Simulation summary

At the r2SCAN+rVV10//rev-vdW-DF2 level, RhCl3* → RhCl2* + Cl* on Al/Rh-terminated RhAl(110) with 3.0 preadsorbed CH3CH(CH2)CH3 per nm² (periodic surface cell of 1.01 square nanometres) (remark: the same calculation in rev-vdW-DF2 missed its lab check on clean surfaces' barriers; the layer rearranges into a higher form than its reference, and a lower one may exist) shows a saddle-point energy with respect to the gaseous reactant of -4.81 eV and a transition-state energy relative to that on the clean surface, both referenced to the gas phase of -0.07 eV.
According to optB88-vdW//rev-vdW-DF2, (CH3)2NNH2* → CH3N(CH2)NH2* + H* on EtCp-precovered Rh(111) (1.9 EtCp/nm²) (periodic surface cell of 1.57 square nanometres) (remark: the same calculation in rev-vdW-DF2 missed its lab check on clean surfaces' barriers; any barrier to entering the layer is left out) has a saddle-point energy with respect to the gaseous reactant of -0.43 eV.